Calculated properties

antipolar orthorhombic Pbca ZrO2 with a gadolinium cation fraction of 6.25% and a compensating oxygen-vacancy concentration of 1.56% of O sites, epitaxially strained to the (001) plane of the polar phase at -1% biaxial strain, in its own lowest-energy orientation, single Zr30Gd2O63 SQS by r2SCAN+rVV10 → effective number of nearest neighbors of Gd 6.4, average first-shell bond length of Gd 2.289 angstrom, effective number of nearest neighbors of Zr 6.7, average first-shell bond length of Zr 2.142 angstrom, effective number of nearest neighbors of O 3.4, average first-shell bond length of O 2.145 angstrom